According to r2SCAN+rVV10, the etch step (*O)2SiF2 + F(g) → (*O)SiF3 + *O• (F• breaking the Si-O back bond, from the Si side; once the site has reacted with 1 HF) on α-cristobalite SiO2(101) with 4.9 F per nm² (1.63 nm² cell) has a zero-point correction to the activation barrier (from the adsorbed state) of 0.00 eV.